First-principles data

According to GGA-PBEsol, CoNiSi4 (P4/mmm, No. 123) ((001) biaxial strain, ε = -2%) has an atomic volume of 12.4 Å³/atom.